Computed values

[DFT (r2SCAN)] InPdLu (space group #189): solar absorptance αs (flat surface) = 43 %, plasmonic FOM (−Re ε/Im ε) at 633 nm = 0.12, reflectance at 633 nm = 54 %, light transmittance τv of a layer of thickness 10 nm under daylight illumination = 27 %, difference in %R between polarizations (λ = 633 nm) = 6 points, mean interband contribution to Im ε between 800 and 2500 nm = 28.0
[DFT (r2SCAN)] HfTe3 (space group #11): solar absorptance αs (flat surface) = 56 %, plasmonic FOM (−Re ε/Im ε) at 633 nm = 0.00, reflectance at 633 nm = 42 %, light transmittance τv of a layer of thickness 10 nm under daylight illumination = 51 %
[DFT (r2SCAN)] W2BeB2 (space group Immm): solar absorptance αs (flat surface) = 38 %, plasmonic FOM (−Re ε/Im ε) at 450 nm = 0.00, reflectance at 450 nm = 48 %, difference in %R between polarizations (λ = 450 nm) = 2 points
[r2SCAN+rVV10] Zr3Sb (space group #223): solar absorptance αs (flat surface) = 39 %, plasmonic FOM (−Re ε/Im ε) at 532 nm = 0.43, reflectance at 532 nm = 58 %, light transmittance τv of a layer of thickness 10 nm under daylight illumination = 25 %